Simulation summary

OH-terminated α-cristobalite SiO2(101) bearing 4.9 single Si–OH groups per square nanometer, O atom (in C4H12NO3Si; bonded to 2 O) of the adsorbed product of the step O-SiMe2(NMe2)* + O3 → O-SiMe2(NMeCH2-OOOH)* (earlier: SiMe2(NMe2)2 binds at O-H and loses NMe2 as HNMe2), surface coverage 0.61 nm⁻²; r²SCAN on r²SCAN+rVV10 geometries (remark: the product may have lower forms); Bader charge of O (ground state): -0.06 e
clean α-Al2O3(0001), surface O atom (bonded to 3 Al, and to B of the adsorbate; 0.1 Å above the adsorbate-free surface's top heavy atom) beside intact adsorbed BF3, surface coverage 0.73 nm⁻²; r²SCAN on r²SCAN+rVV10 geometries (remark: partly dissociated, with a bond stretched by over 18%); Bader charge of O (ground state): -1.66 e; Bader charge of O (with the core hole, counting its charge): -0.95 e